Computed values

KHgCrF<sub>6</sub> (space group P-31c); r²SCAN+U; number of 3p electrons per potassium atom in filled states: 6.0; occupied K 3p band centre relative to the VBM: -10.93 eV; number of 5d electrons per mercury atom in filled states: 9.9; occupied Hg 5d band centre relative to the VBM: -4.81 eV; number of 3d electrons per chromium atom in filled states: 3.8; occupied Cr 3d band centre relative to the VBM: -1.90 eV
Sr-La-Ni-Sn compound SrLaNi2Sn4 (space group Amm2); r²SCAN; number of 5d electrons per lanthanum atom in filled states: 2.2; La 5d-band center vs. E<sub>F</sub> (occupied states): -2.26 eV; number of 4f electrons per lanthanum atom in filled states: 0.2; La 4f-band center vs. E<sub>F</sub> (occupied states): -1.51 eV; number of 3d electrons per nickel atom in filled states: 9.0; Ni 3d-band center vs. E<sub>F</sub> (occupied states): -1.84 eV
Ba<sub>2</sub>InSn<sub>7</sub> (space group P-4m2); r²SCAN; number of 5p electrons per barium atom in filled states: 6.0; Ba 5p-band center vs. E<sub>F</sub> (occupied states): -14.64 eV; number of 5s electrons per indium atom in filled states: 1.4; In 5s-band center vs. E<sub>F</sub> (occupied states): -5.26 eV; number of 5p electrons per indium atom in filled states: 2.1; In 5p-band center vs. E<sub>F</sub> (occupied states): -3.14 eV
thallium ruthenium fluoride Tl6RuF12 (space group P-1); r²SCAN; number of 6s electrons per thallium atom in filled states: 1.6; occupied Tl 6s band centre relative to the VBM: -3.14 eV; number of 6p electrons per thallium atom in filled states: 0.5; occupied Tl 6p band centre relative to the VBM: -3.68 eV; number of 4d electrons per ruthenium atom in filled states: 5.6; occupied Ru 4d band centre relative to the VBM: -3.86 eV
InAl2F9 (space group P321); r²SCAN; number of 5s electrons per indium atom in filled states: 0.4; occupied In 5s band centre relative to the VBM: -4.75 eV; number of 5p electrons per indium atom in filled states: 0.5; occupied In 5p band centre relative to the VBM: -2.90 eV; number of 3p electrons per aluminum atom in filled states: 0.5; occupied Al 3p band centre relative to the VBM: -3.20 eV
Li<sub>4</sub>CuZnGa<sub>2</sub> (space group P-4m2); r²SCAN; number of 4p electrons per gallium atom in filled states: 3.2; Ga 4p-band center vs. E<sub>F</sub> (occupied states): -2.13 eV
MnPtCuGa (space group F-43m); r²SCAN; number of 3d electrons per manganese atom in filled states: 5.6; Mn 3d-band center vs. E<sub>F</sub> (occupied states): -3.26 eV; number of 5d electrons per platinum atom in filled states: 9.1; Pt 5d-band center vs. E<sub>F</sub> (occupied states): -3.88 eV; number of 3d electrons per copper atom in filled states: 9.7; Cu 3d-band center vs. E<sub>F</sub> (occupied states): -2.99 eV
LiBBr<sub>4</sub> (space group P-42c); r²SCAN+rVV10; number of 2p electrons per boron atom in filled states: 2.2; number of 4p electrons per bromine atom in filled states: 5.2; occupied Br 4p band centre relative to the VBM: -1.67 eV
Ti<sub>6</sub>IrN<sub>4</sub> (space group Cmcm); r²SCAN; number of 3d electrons per titanium atom in filled states: 2.6; Ti 3d-band center vs. E<sub>F</sub> (occupied states): -3.15 eV; number of 5d electrons per iridium atom in filled states: 7.9; Ir 5d-band center vs. E<sub>F</sub> (occupied states): -3.57 eV; number of 2p electrons per nitrogen atom in filled states: 4.2; N 2p-band center vs. E<sub>F</sub> (occupied states): -5.43 eV
Na<sub>2</sub>AsS<sub>3</sub> (space group C2/m); r²SCAN; number of 4s electrons per arsenic atom in filled states: 1.4; occupied As 4s band centre relative to the VBM: -12.28 eV; number of 4p electrons per arsenic atom in filled states: 2.8; number of 3p electrons per sulfur atom in filled states: 4.8; occupied S 3p band centre relative to the VBM: -1.62 eV
La<sub>6</sub>In<sub>2</sub>NF (space group Fm-3m); r²SCAN+rVV10; number of 5d electrons per lanthanum atom in filled states: 2.0; La 5d-band center vs. E<sub>F</sub> (occupied states): -1.67 eV; number of 4f electrons per lanthanum atom in filled states: 0.1; La 4f-band center vs. E<sub>F</sub> (occupied states): -1.92 eV; number of 5s electrons per indium atom in filled states: 1.2; In 5s-band center vs. E<sub>F</sub> (occupied states): -5.37 eV
LiCaVF<sub>6</sub> (space group P312); r²SCAN+U; number of 3d electrons per vanadium atom in filled states: 2.9; occupied V 3d band centre relative to the VBM: -2.38 eV; number of 2p electrons per fluorine atom in filled states: 5.7; occupied F 2p band centre relative to the VBM: -4.70 eV
CoFeTa<sub>4</sub>O<sub>12</sub> (space group Cmmm); r²SCAN+U; number of 2p electrons per oxygen atom in filled states: 5.0; occupied O 2p band centre relative to the VBM: -4.07 eV
LaGaSi (space group P3m1); r²SCAN; number of 5d electrons per lanthanum atom in filled states: 2.2; La 5d-band center vs. E<sub>F</sub> (occupied states): -2.38 eV; number of 4f electrons per lanthanum atom in filled states: 0.1; La 4f-band center vs. E<sub>F</sub> (occupied states): -1.98 eV; number of 4s electrons per gallium atom in filled states: 1.0; Ga 4s-band center vs. E<sub>F</sub> (occupied states): -7.68 eV
Mn<sub>3</sub>Au<sub>7</sub> (space group C2/m); r²SCAN; number of 3d electrons per manganese atom in filled states: 5.4; Mn 3d-band center vs. E<sub>F</sub> (occupied states): -3.68 eV; number of 5d electrons per gold atom in filled states: 9.7; Au 5d-band center vs. E<sub>F</sub> (occupied states): -4.85 eV
Ba2AgAu3Sn4 (space group P-4m2); r²SCAN; number of 5p electrons per barium atom in filled states: 6.0; Ba 5p-band center vs. E<sub>F</sub> (occupied states): -13.67 eV; number of 4d electrons per silver atom in filled states: 9.8; Ag 4d-band center vs. E<sub>F</sub> (occupied states): -4.96 eV; number of 5d electrons per gold atom in filled states: 9.7; Au 5d-band center vs. E<sub>F</sub> (occupied states): -4.83 eV
In3Ga4Ge2 (space group P-62m); r²SCAN; number of 5s electrons per indium atom in filled states: 1.3; In 5s-band center vs. E<sub>F</sub> (occupied states): -4.26 eV; number of 5p electrons per indium atom in filled states: 1.5; In 5p-band center vs. E<sub>F</sub> (occupied states): -4.52 eV; number of 4s electrons per gallium atom in filled states: 1.2; Ga 4s-band center vs. E<sub>F</sub> (occupied states): -5.42 eV
CsAu<sub>5</sub>Ga<sub>9</sub> (space group P6<sub>3</sub>/mmc); r²SCAN; number of 4p electrons per gallium atom in filled states: 2.1; Ga 4p-band center vs. E<sub>F</sub> (occupied states): -3.91 eV
ordered Fe<sub>3</sub>Ga<sub>0.5</sub>Al<sub>0.5</sub> (space group Cmmm); r²SCAN; number of 3p electrons per aluminum atom in filled states: 2.6; Al 3p-band center vs. E<sub>F</sub> (occupied states): -3.93 eV
K<sub>3</sub>AgNp<sub>2</sub>Se<sub>6</sub> (space group C2/m); r²SCAN+rVV10; number of 3p electrons per potassium atom in filled states: 6.0; occupied K 3p band centre relative to the VBM: -13.55 eV; number of 4d electrons per silver atom in filled states: 9.9; occupied Ag 4d band centre relative to the VBM: -2.83 eV; number of 6d electrons per neptunium atom in filled states: 2.3; number of 5f electrons per neptunium atom in filled states: 3.9
C<sub>18</sub>H<sub>12</sub>Cl<sub>2</sub>N<sub>2</sub>O (space group P-1); r²SCAN+rVV10; number of 2p electrons per carbon atom in filled states: 2.8; occupied C 2p band centre relative to the VBM: -5.01 eV; number of 1s electrons per hydrogen atom in filled states: 0.7; occupied H 1s band centre relative to the VBM: -6.14 eV; number of 2p electrons per oxygen atom in filled states: 4.6; occupied O 2p band centre relative to the VBM: -3.13 eV
Sc<sub>2</sub>RuCu (space group Fm-3m); r²SCAN; number of 3d electrons per scandium atom in filled states: 1.9; Sc 3d-band center vs. E<sub>F</sub> (occupied states): -2.13 eV; number of 4d electrons per ruthenium atom in filled states: 7.6; Ru 4d-band center vs. E<sub>F</sub> (occupied states): -2.08 eV; number of 3d electrons per copper atom in filled states: 9.7; Cu 3d-band center vs. E<sub>F</sub> (occupied states): -3.49 eV
CaTiTaIr<sub>2</sub> (space group I-4m2); r²SCAN; number of 3d electrons per titanium atom in filled states: 2.9; Ti 3d-band center vs. E<sub>F</sub> (occupied states): -2.27 eV; number of 5d electrons per tantalum atom in filled states: 4.1; Ta 5d-band center vs. E<sub>F</sub> (occupied states): -2.74 eV; number of 5d electrons per iridium atom in filled states: 8.0; Ir 5d-band center vs. E<sub>F</sub> (occupied states): -3.42 eV
CaEu<sub>2</sub>ReO<sub>6</sub> (space group P2<sub>1</sub>/c); r²SCAN; number of 2p electrons per oxygen atom in filled states: 4.9; O 2p-band center vs. E<sub>F</sub> (occupied states): -4.55 eV